Calculated properties

- Ni2Cu2In5Bi (space group P3m1), fixed Ni2Ag2In5Bi cell: hybrid DFT (HSE06) theoretical band gap 0.00 eV
- MnZn3Te2Se2 (space group Cmm2): DFT-PBEsol (remark: not the ground state) net magnetic moment 0.62 μB/atom
- Sr2TeSeV4O16 (space group C2/m), +1.5% strain along the [100] axis, no transverse cell relaxation: MACE-MPA-0+D3(BJ) (machine-learned potential) energy relative to the unstrained cell 0.730 meV/atom, uniaxial stress, positive in tension 1.003 GPa
- MgZn4Se2Te3 (space group R3m), uniaxial [11-20] strain of -2%: DFT (r2SCAN) mean electron effective mass 0.14 m_e